Compound, System, Method, Atomic-sphere magnetic moment of the MoBr group at t = 172.03 fs [μB], Atomic-sphere magnetic moment of the MoBr group at t = 232.03 fs [μB], Atomic-sphere magnetic moment of the MoBr group at t = 316.03 fs [μB]
initially adsorbate-free Mo(110) slab with Br added at an areal density of 1.2 nm⁻², "recoil ejection of MoBr from the surface, MoBr kicked as a unit along the outward surface normal, shared ligands included, bound by 10 Mo-Mo and 2 Br-Mo bonds, Mo 2.09 Å below the topmost atom, 0.84 nm² supercell, T = 0 K, one 9.467 eV recoil trajectory", r²SCAN molecular dynamics, 3.91, 4.03, 4.06